First-principles data

* bare monoclinic HfO2(-111), Cl atom (bonded to Hf, and to Hf of the surface; one of 2 alike) of intact adsorbed HfCl4, coverage 0.76 per nm²: r2SCAN+rVV10 (remark: partly dissociated, with a bond stretched by over 18%) Cl–Hf bond length 2.54 angstrom, length of the Cl-Hf bond to the substrate 2.77 angstrom, perpendicular height above the outermost heavy atom of the adsorbate-free substrate 1.6 angstrom
* wurtzite AlN, (0001) film at +2% biaxial strain, uniform polarization reversal through the layered hexagonal structure: r2SCAN+rVV10 transition-state cell volume normalised by the number of cation sites 18.62 Å3, ratio of lattice constants c/a at the transition state 1.356, calculated E<sub>g</sub> (at the transition state) 4.2 eV
* gas-phase ion-pair formation e⁻ + SnH2(NCMe) → SnH(NCMe)⁺ + H⁻ + e⁻, NCMe: acetonitrile: PBE0-D3(BJ)//ωB97X-D3(BJ) (remark: not checked against measurements) reaction threshold energy from thermochemistry at 0 K 7.89 eV
* gas-phase reaction AlH2(CH3O) → AlH2 + CH3O: ωB97M(2)//PBE0-D3(BJ) (remark: not checked against measurements) enthalpy of reaction at 298 K 484.8 kJ/mol
* amorphous Ga2O3, Ga atom (bonded to 5 O; 3.81 Å from the defect) at an O vacancy holding one H (charge -1; as H on metal; the missing O was bonded to 3 Ga; nearest metals Ga at 1.7 Å, Ga at 1.9 Å, Ga at 2.3 Å, Ga at 3.4 Å and Ga at 3.6 Å): LAK on r2SCAN geometries (remark: such values missed their lab check; a learned potential made the glass; metals trap two of the electrons, and in HSE06 such forms are almost never as stable as charge +1) ⁷¹Ga quadrupolar coupling constant C_Q 12.4 MHz
* gaseous WCl5(SMe2), name: pentachloro(dimethyl sulfide)tungsten: ωB97X-D3(BJ) largest Cl–W–S bond angle 179 °
* Al(C₂H₅)₂* + RhCl(PF₃)₂* → Al(C₂H₅)₂Cl* + Rh(PF₃)₂* step on the (110) surface of RhAl with mixed Al/Rh termination: r2SCAN+rVV10//rev-vdW-DF2 (remark: this method puts whole depositions too far uphill) reaction energy for separately adsorbed reactants and products -0.89 eV
* metal-insulator-metal stack of amorphous HfO<sub>2</sub> and amorphous SiO<sub>2</sub> with TiN(001) electrodes (oxygen excess of 1.7 nm⁻²), Si atom (bonded to 4 O at 1.60 to 1.68 Å; 3.1 Å into the amorphous SiO2 from the electrode's outer plane) in a stack: LAK ΔSCF on r2SCAN geometries (remark: atoms' shifts narrowly missed their lab check; one small model of the interface; the shift's zero is unsure by a few tenths of an eV; the frozen core made Si's shifts 12% too large in test molecules) ΔE<sub>B</sub>(Si 2p) relative to the a-SiO<sub>2</sub> average taken 3–5.5 Å from the metal electrode -0.07 eV
* O interstitial in amorphous In-Ga-Zn-O (In:Ga:Zn = 4:2:3), at a site where it rests at charge 0 as a peroxide ion, with O bonded to In at 2.11 Å, In at 2.29 Å, and O bonded to In at 2.17 Å, In at 2.21 Å: HSE06 hybrid DFT (remark: a learned potential made the glass; not checked against measurements, and a related check on crystals missed; one site in one model) (-2/0) level relative to the valence band maximum 1.65 eV
* CO<sub>2</sub> adsorbed on Rh(111) with an F precoverage of 11.9 nm⁻², 1.01 nm² cell: optB88-vdW//rev-vdW-DF2 (remark: the same calculation in rev-vdW-DF2 missed its lab check on clean surfaces; it binds differently on the clean surface) ΔE<sub>ads</sub> relative to the clean surface (positive = weaker adsorption) -0.22 eV
* gas-phase ligand-exchange TS for MoF<sub>6</sub> + SiH(CH<sub>3</sub>)<sub>3</sub> → MoHF<sub>5</sub> + SiF(CH<sub>3</sub>)<sub>3</sub>, singlet path: ωB97X-D3(BJ) d(Si–F) of the forming bond 2.10 angstrom, Mayer bond order (MBO) of the Si–F bond being formed 0.31
* gaseous Zn(NEtMe)⁻, singlet, anion of: (ethylmethylamido)zinc: ωB97X-D3(BJ) charge on the Zn atom from Hirshfeld population analysis (HPA) -0.37 e, sum of Hirshfeld atomic charges over the ethylmethylamido ligand -0.63 e
* amorphous In-Zn oxide (In:Zn = 1:1), O atom (of a hydroxyl; neighbours Zn at 2.01 Å (which has 4 O), In at 2.15 Å (5 O), In at 2.23 Å (7 O); H at 0.997 Å; 1.0 Å from the defect) at interstitial H (charge -1; as a hydroxyl; nearest metals Zn at 2.4 Å, Zn at 2.5 Å, In at 2.5 Å, In at 2.6 Å and In at 2.7 Å): r2SCAN meta-GGA (remark: not checked against measurements; a learned potential made the glass; it may ionize in a larger cell; metals trap two of the electrons, and in HSE06 such forms are almost never as stable as charge +1; includes a lasting rearrangement of the glass; without the cell's charged background, about 0.2 eV higher per unit of positive charge; with the core hole its sign may differ) initial-state O 1s core-level binding energy shift relative to the O average in the defect-free film 0.64 eV, initial-state contribution to the O 1s binding energy shift, referenced to the same atom with no defect present 0.56 eV
* MoO<sub>2</sub>I<sub>2</sub> + HCOOH → MoO<sub>2</sub>(HCOO)I + HI (gas-phase protonolysis): PW6B95-D3(BJ)//ωB97X-D3(BJ) (remark: the same calculation in ωB97M-V missed its lab check on activation energies) activation enthalpy at 298 K relative to the separated reactants on the singlet surface 51.2 kJ/mol
* adsorbed SiH<sub>2</sub>Br<sub>2</sub> on Mo(110): detailed balance with unit sticking on optB88-vdW//rev-vdW-DF2 (remark: the same calculation in rev-vdW-DF2 missed its lab check on binding energies; some starts fell apart, so it may be short-lived) desorption rate constant at 200 °C, log10(k/s⁻¹) -10.5, desorption rate constant at 300 °C, log10(k/s⁻¹) -5.8, desorption rate constant at 400 °C, log10(k/s⁻¹) -2.5
* a 2-atom Al cluster on bare ZrN(100), lowest flat-lying form: r2SCAN+rVV10 smallest Al-Al separation within the cluster 2.94 angstrom, d<sub>min</sub>(N_surf) 1.98 angstrom, cluster charge by Bader (QTAIM) partitioning 0.17 e, net spin magnetization of the cluster by Hirshfeld partitioning 0.0 μB, adhesion energy relative to the free cluster frozen in its supported geometry (positive = bound) 5.96 eV